First-principles data

cubic intermetallic Y12Ni6Sn (Im-3, no. 204) by DFT-r2SCAN -> field gradient Vzz (Sn) 0.00 ×10²¹ V/m²